1. amorphous InGaZnO4, Ga atom (bonded to 4 O; 3.48 Å from the defect) at an O vacancy (charge +2; the missing O was bonded to 3 In; nearest metals In at 2.1 Å, In at 2.2 Å, In at 2.2 Å, Zn at 3.0 Å and In at 3.2 Å): HSE06 on r2SCAN geometries (remark: such values missed their lab check; a learned potential made the glass) C_Q (e²qQ/h) of ⁷¹Ga -16.6 MHz